Calculated properties

formula & space group & method & remark & excess of the least direct gap over the band gap by DD-r2SCANH [eV] \\
\hline
indium titanate & Pnma, orthorhombic & DD-r2SCANH with spin-orbit coupling & - & 0.02 \\
InGa$_5$N$_6$ & P3m1, trigonal & DD-r2SCANH with spin-orbit coupling & - & 0.00 \\
BaTbAgS$_3$ & C2/m, monoclinic & DD-r2SCANH & 4f levels left out & 0.04 \\
CuAlTeSe & I2$_1$2$_1$2$_1$, orthorhombic & DD-r2SCANH with spin-orbit coupling & - & 0.00 \\
Cs$_2$SnSe$_3$ & C2/m, monoclinic & DD-r2SCANH with spin-orbit coupling & - & 0.00 \\
CaSb$_4$O$_8$ & P$\bar{1}$, triclinic & DD-r2SCANH with spin-orbit coupling & - & 0.26 \\
Cd$_2$SnSiP$_4$ & I$\bar{4}$, tetragonal & DD-r2SCANH with spin-orbit coupling & - & 0.00 \\
KLiS$_2$O$_7$ & P$\bar{1}$, triclinic & DD-r2SCANH & - & 0.00 \\
InAl$_2$P$_3$ & Cc, monoclinic & DD-r2SCANH with spin-orbit coupling & - & 0.21 \\
wolframite indium tantalate & - & DD-r2SCANH with spin-orbit coupling & - & 0.19 \\
ZrGe$_2$O$_6$ & P$\bar{3}$1m, trigonal & DD-r2SCANH with spin-orbit coupling & - & 0.18 \\
In$_2$TeS$_4$ & P4$_2$/mcm, tetragonal & DD-r2SCANH with spin-orbit coupling & - & 0.17 \\
KNbOI$_4$ & C2, monoclinic & DD-r2SCANH with spin-orbit coupling & - & 0.00 \\
BiCuP2Se6 & R-3 & DD-r2SCANH with spin-orbit coupling & - & 0.21 \\
GaAl3O6 & P-1 & DD-r2SCANH with spin-orbit coupling & - & 0.16 \\
LiAgAl$_2$Se$_4$ & I$\bar{4}$, tetragonal & DD-r2SCANH with spin-orbit coupling & - & 0.00 \\
HgCd4S5 & R3m & DD-r2SCANH with spin-orbit coupling & - & 0.00 \\
sodium indium tungstate & P2/c, monoclinic & DD-r2SCANH with spin-orbit coupling & - & 0.03 \\
Lu(ClO$_4$)$_3$·3H$_2$O & P$\bar{1}$, triclinic & DD-r2SCANH with spin-orbit coupling & - & 0.03 \\
Tl$_4$Si$_5$O$_{12}$ & C2/c, monoclinic & DD-r2SCANH with spin-orbit coupling & - & 0.03 \\
Bi4MgO8 & P-1 & DD-r2SCANH with spin-orbit coupling & - & 0.14 \\
Li$_3$TlNb$_8$O$_{22}$ & P1, triclinic & DD-r2SCANH with spin-orbit coupling & - & 0.05 \\
Sr$_2$Ga$_2$O$_5$ & Pbca, orthorhombic & DD-r2SCANH with spin-orbit coupling & - & 0.00 \\
Sr$_6$YRh(BO$_3$)$_6$ & R$\bar{3}$, rhombohedral & DD-r2SCANH with spin-orbit coupling & - & 0.00 \\
Ag$_2$CdSiS$_4$ & Pc, monoclinic & DD-r2SCANH with spin-orbit coupling & - & 0.06 \\
alpha-magnesium orthogermanate & - & DD-r2SCANH with spin-orbit coupling & - & 0.00 \\
P$_4$O$_3$S$_6$ & P2$_1$/m, monoclinic & DD-r2SCANH & - & 0.00 \\
α-BaCu$_2$Se$_2$ & - & DD-r2SCANH with spin-orbit coupling & - & 0.00 \\
AgAlTeSe & Cc, monoclinic & DD-r2SCANH with spin-orbit coupling & - & 0.00 \\
ordered CdTe$_{0.25}$S$_{0.75}$ & I$\bar{4}$2m, tetragonal & DD-r2SCANH with spin-orbit coupling & - & 0.00 \\
AgZnGaTe$_3$ & I$\bar{4}$2d, tetragonal & DD-r2SCANH with spin-orbit coupling & - & 0.00 \\
Lu2ZrO5 & C2/c & DD-r2SCANH with spin-orbit coupling & - & 0.08 \\